Simulation summary

r²SCAN on HSE06 geometries run on monoclinic ZrO2 in P21/c, Ge on Zr's site next to N on O's site, charge 0, spin 1/2, on the O site with 3 Zr at a mean 2.09 Å, about C1 symmetry, nucleus: Zr with 6 O at 2.03 to 2.27 Å and 1 N at 2.28 Å, 2.28 Å from the atom with the most spin (remark: this charge is never the stable one) finished: e²qQ/h (⁹¹Zr) = 26.4 MHz, spin density integrated over the atom's Voronoi cell = -0.006 electrons
PBEsol on HSE06 geometries run on ordered Hf₀.₅Zr₀.₅O₂ in Pc, F_O–La_Hf pair, polar orthorhombic phase, Hf and Zr in alternate (001) planes, charge -1, spin 1/2, on the O site with 1 Hf and 2 Zr at a mean 2.11 Å, about C1 symmetry, nucleus: Zr with 7 O at 2.07 to 2.21 Å, 3.31 Å from the atom with the most spin (remark: not checked against measurements) finished: e²qQ/h (⁹¹Zr) = 14.1 MHz